BeHgZn2Te4 [C2, #5], biaxially strained by +1.6% in the (001) plane by PBE+D3(BJ) (remark: doubtful: the cell isn't fully relaxed) => calculated E_g (direct) 0.902 eV